{"formula": "Ag3 I8 Np1", "sg": "R3̄m", "xc": "r2SCAN+rVV10", "sizes of spin moments (with spin-orbit coupling, Np) [μB]": 3.02, "sizes of spin moments (with spin-orbit coupling, I) [μB]": 0.09, "net spin moment (with spin-orbit coupling) [μB per formula unit]": 2.12}
{"formula": "Eu2 O6 Sb1 Yb1", "sg": "P2₁/c", "xc": "r²SCAN", "sizes of spin moments (with spin-orbit coupling, Eu) [μB]": 6.54, "sizes of spin moments (with spin-orbit coupling, Yb) [μB]": 0.43, "net spin moment (with spin-orbit coupling) [μB per formula unit]": 13.07}
{"formula": "Np1 O4 Rb3", "sg": "P2/c", "xc": "r²SCAN", "sizes of spin moments (with spin-orbit coupling, Np) [μB]": 1.65, "net spin moment (with spin-orbit coupling) [μB per formula unit]": 1.87}
{"formula": "C1 Fe2 Ge2 Pa2", "sg": "C2/m", "xc": "r²SCAN", "sizes of spin moments (with spin-orbit coupling, Fe) [μB]": 1.32}
{"formula": "RbMnThS4", "sg": "P-1", "xc": "r2SCAN+rVV10", "sizes of spin moments (with spin-orbit coupling, Mn) [μB]": 3.41}
{"formula": "Ba2CePuO6", "sg": "P21/c", "xc": "r2SCAN+U", "sizes of spin moments (with spin-orbit coupling, Pu) [μB]": 3.37, "net spin moment (with spin-orbit coupling) [μB per formula unit]": 3.83}
{"formula": "Br6 Cs1 Cu1 Ir1", "sg": "C2", "xc": "r2SCAN+rVV10", "sizes of spin moments (with spin-orbit coupling, Cu) [μB]": 0.47, "net spin moment (with spin-orbit coupling) [μB per formula unit]": 0.96}
{"formula": "AgCrTaS4", "sg": "Imma", "xc": "r²SCAN", "sizes of spin moments (with spin-orbit coupling, Cr) [μB]": 2.95, "sizes of spin moments (with spin-orbit coupling, Ta) [μB]": 0.21, "net spin moment (with spin-orbit coupling) [μB per formula unit]": 3.46}
{"formula": "Mn1 Pt1 Rh1 Sc1", "sg": "F4̄3m", "xc": "r²SCAN", "sizes of spin moments (with spin-orbit coupling, Mn) [μB]": 4.12, "sizes of spin moments (with spin-orbit coupling, Rh) [μB]": 0.54, "sizes of spin moments (with spin-orbit coupling, Pt) [μB]": 0.26, "net spin moment (with spin-orbit coupling) [μB per formula unit]": 4.88}
{"formula": "Bi2 V1 Zr6", "sg": "P6̄2m", "xc": "r²SCAN", "sizes of spin moments (with spin-orbit coupling, V) [μB]": 1.28}
{"formula": "Ba3 O9 Pu1 Sc2", "sg": "P3̄m1", "xc": "r²SCAN", "sizes of spin moments (with spin-orbit coupling, Pu) [μB]": 1.77, "net spin moment (with spin-orbit coupling) [μB per formula unit]": 1.75}
{"formula": "Co1 Fe2 N1 Pt1", "sg": "P4/mmm", "xc": "r²SCAN", "sizes of spin moments (with spin-orbit coupling, Fe) [μB]": 2.77, "sizes of spin moments (with spin-orbit coupling, Co) [μB]": 1.52, "sizes of spin moments (with spin-orbit coupling, Pt) [μB]": 0.43, "net spin moment (with spin-orbit coupling) [μB per formula unit]": 7.79}
{"formula": "Cr6 V5 W1", "sg": "Cmmm", "xc": "r²SCAN", "sizes of spin moments (with spin-orbit coupling, V) [μB]": 0.97, "sizes of spin moments (with spin-orbit coupling, W) [μB]": 0.44, "net spin moment (with spin-orbit coupling) [μB per formula unit]": 3.57}
{"formula": "Rb1 S8 Tl2 U3", "sg": "R3m", "xc": "r2SCAN+rVV10", "sizes of spin moments (with spin-orbit coupling, U) [μB]": 1.54, "net spin moment (with spin-orbit coupling) [μB per formula unit]": 4.65}
{"formula": "Am1 Cu1 Se2", "sg": "P3m1", "xc": "r²SCAN", "sizes of spin moments (with spin-orbit coupling, Am) [μB]": 5.82, "net spin moment (with spin-orbit coupling) [μB per formula unit]": 5.86}
{"formula": "SrPdPtO6", "sg": "P312", "xc": "r²SCAN", "sizes of spin moments (with spin-orbit coupling, Pt) [μB]": 0.41, "sizes of spin moments (with spin-orbit coupling, O) [μB]": 0.16}
{"formula": "F9 Hg1 Ni2 Rb3", "sg": "P3̄m1", "xc": "r2SCAN+U", "sizes of spin moments (with spin-orbit coupling, Ni) [μB]": 1.73}
{"formula": "Fe2 Pt5 Rh2", "sg": "Fmmm", "xc": "r²SCAN", "sizes of spin moments (with spin-orbit coupling, Fe) [μB]": 3.45, "sizes of spin moments (with spin-orbit coupling, Rh) [μB]": 0.55, "sizes of spin moments (with spin-orbit coupling, Pt) [μB]": 0.31, "net spin moment (with spin-orbit coupling) [μB per formula unit]": 9.23}
{"formula": "K4 Np3 O12 Sr1", "sg": "Im3̄m", "xc": "r²SCAN", "sizes of spin moments (with spin-orbit coupling, Np) [μB]": 0.88}
{"formula": "Ce3 N6 W2", "sg": "I4/mmm", "xc": "r²SCAN", "sizes of spin moments (with spin-orbit coupling, Ce) [μB]": 0.68}
{"formula": "Cl5 Mn1 Np1", "sg": "C2/c", "xc": "r2SCAN+U", "sizes of spin moments (with spin-orbit coupling, Mn) [μB]": 4.35, "sizes of spin moments (with spin-orbit coupling, Np) [μB]": 3.58}
{"formula": "K2PuI4Cl2", "sg": "C2/m", "xc": "r2SCAN+rVV10", "sizes of spin moments (with spin-orbit coupling, Pu) [μB]": 3.82}
{"formula": "Ca2VWO6", "sg": "I4/m", "xc": "r2SCAN+U", "sizes of spin moments (with spin-orbit coupling, V) [μB]": 1.45, "sizes of spin moments (with spin-orbit coupling, W) [μB]": 0.40}
{"formula": "Cu5Mg4Te3O18", "sg": "C2/c", "xc": "r2SCAN+U", "sizes of spin moments (with spin-orbit coupling, Cu) [μB]": 0.71}
{"formula": "Cd1 Cl8 In2 Np1", "sg": "P2/m", "xc": "r2SCAN+rVV10", "sizes of spin moments (with spin-orbit coupling, Np) [μB]": 2.75}
{"formula": "In2 Pt1 Ti1", "sg": "Cmcm", "xc": "r²SCAN", "sizes of spin moments (with spin-orbit coupling, Ti) [μB]": 0.60}
{"formula": "Br12 Cs4 Na1 Pu3", "sg": "Im3̄m", "xc": "r2SCAN+rVV10", "sizes of spin moments (with spin-orbit coupling, Pu) [μB]": 5.11, "net spin moment (with spin-orbit coupling) [μB per formula unit]": 16.59}
{"formula": "Ca5Cu2Ir2O12", "sg": "P1", "xc": "r2SCAN+U", "sizes of spin moments (with spin-orbit coupling, Cu) [μB]": 0.64, "sizes of spin moments (with spin-orbit coupling, Ir) [μB]": 0.70, "net spin moment (with spin-orbit coupling) [μB per formula unit]": 0.12}
{"formula": "Ba3CuSb2O9", "sg": "C2/m", "xc": "r2SCAN+U", "sizes of spin moments (with spin-orbit coupling, Cu) [μB]": 0.75}
{"formula": "O3 Ra1 Tc1", "sg": "P6₃/mmc", "xc": "r²SCAN", "sizes of spin moments (with spin-orbit coupling, Tc) [μB]": 1.43}
{"formula": "FeNi2AuN", "sg": "P4/mmm", "xc": "r²SCAN", "sizes of spin moments (with spin-orbit coupling, Fe) [μB]": 2.74}
{"formula": "TaMo2Te2Se4", "sg": "P3m1", "xc": "r2SCAN+rVV10", "sizes of spin moments (with spin-orbit coupling, Ta) [μB]": 0.00, "net spin moment (with spin-orbit coupling) [μB per formula unit]": 0.00}